First-principles data

crystal & symmetry & theory & result \\
\hline
Mn4B2S6O25 & P-3, trigonal & r²SCAN+U & basal-plane hole effective mass 33 m₀; hole eff. mass (c direction) 12 m₀ \\
La5Te6 & C2/m, monoclinic & r²SCAN+rVV10 & stiffness matrix element C46 18.0 GPa \\
Al4Pd4La3 & I-43m, cubic & r2SCAN & nearest-neighbour bond length d(Pd–Al) 2.46 Å; nearest-neighbour bond length d(La–Pd) 3.21 Å \\
C14H8Mn2N2O10 & P21/c, monoclinic & r²SCAN+rVV10 shifted to the HSE06 gap & computed absorption onset energy minus bandgap 0.05 eV; optical absorption edge at 10 μm⁻¹ (direct transitions only) 4.10 eV; absorption coefficient at 589 nm from direct transitions 0.00 per μm; η_max of an ideal 0.5 μm thick solar cell (direct transitions only) 5.3 % \\
IrKS2 & R-3m, rhombohedral & r2SCAN & SOC-corrected cohesive energy 4.15 eV/atom \\
UCo2Ag2S6 & C2/m, monoclinic & r2SCAN & Co-site μ_spin magnitude (incl. SOC) 0.48 μB; U-site μ_spin magnitude (incl. SOC) 1.32 μB; total m_s (with SOC) 1.93 μB per formula unit \\
C15H9Cl2NO3 & P-1, triclinic & r²SCAN + spin-orbit coupling & hole-band spin splitting 0.00 meV; linear spin-splitting coefficient for holes 0.00 eV Å; spin-splitting energy ΔE (CB) 0.00 meV; k-linear conduction-band spin-splitting coefficient 0.00 eV Å \\
Al2FeMn & I4/mmm, tetragonal & r2SCAN & EFG tensor eigenvalue V_zz for Mn 5.26 ×10²¹ V/m²; electric field gradient asymmetry η at the manganese nucleus 0.00; Mn quadrupolar coupling constant C_Q (absolute value) 42.0 MHz; maximum manganese nuclear quadrupole resonance (NQR) frequency 12.6 MHz; EFG tensor eigenvalue V_zz for Fe 2.18 ×10²¹ V/m²; electric field gradient asymmetry η at the iron nucleus 0.00 \\